Computed values

U<sub>2</sub>Co<sub>2</sub>Al (space group Immm); DFT-r2SCAN; ΔE<sub>f</sub>: -0.15 eV atom⁻¹
Y<sub>2</sub>GaP<sub>3</sub> (space group P3m1); r2SCAN+rVV10; ΔE<sub>f</sub>: -1.39 eV atom⁻¹
La<sub>4</sub>BiSbO<sub>10</sub> (space group Pnma), spin polarisation off; r2SCAN+rVV10; ΔE<sub>f</sub>: -3.00 eV atom⁻¹
Cs<sub>9</sub>(CN)<sub>2</sub>I<sub>7</sub> (space group P2/m); DFT-r2SCAN; ΔE<sub>f</sub>: -1.35 eV atom⁻¹
AlC (space group R-3m); r2SCAN+rVV10; ΔE<sub>f</sub>: -0.13 eV atom⁻¹
Ag<sub>5</sub>AlS<sub>4</sub> (space group Cc); r2SCAN+rVV10; ΔE<sub>f</sub>: -0.38 eV atom⁻¹
HfTi<sub>2</sub>O<sub>6</sub> (space group C2/c); DFT-r2SCAN; ΔE<sub>f</sub>: -3.46 eV atom⁻¹
ScOsO<sub>4</sub> (space group P2<sub>1</sub>/c); DFT-r2SCAN; ΔE<sub>f</sub>: -2.27 eV atom⁻¹
Al2RhO5 (space group C2/c); DFT-r2SCAN; ΔE<sub>f</sub>: -2.36 eV atom⁻¹
V<sub>5</sub>Pd<sub>4</sub>Au<sub>6</sub> (space group C2/m); DFT-r2SCAN; ΔE<sub>f</sub>: -0.22 eV atom⁻¹
Ca3RuCu2 (space group P63/mcm); DFT-r2SCAN; ΔE<sub>f</sub>: 0.05 eV atom⁻¹
HfGeTe3 (space group Pnma); r2SCAN+rVV10; ΔE<sub>f</sub>: -0.57 eV atom⁻¹